Simulation summary

Calculations on a Ga atom (bonded to 5 O; 3.85 Å from the defect) at an O vacancy holding two H (charge 0; as two H on metals; the missing O was bonded to 3 In and 1 Zn; nearest metals Zn at 1.9 Å, In at 2.2 Å, In at 2.2 Å, In at 2.3 Å and Zn at 3.0 Å) in amorphous InGaZnO4 (a-InGaZnO4) with LAK on r2SCAN geometries (remark: such values missed their lab check; a learned potential made the glass) yield a ⁷¹Ga C_Q of 10.2 MHz.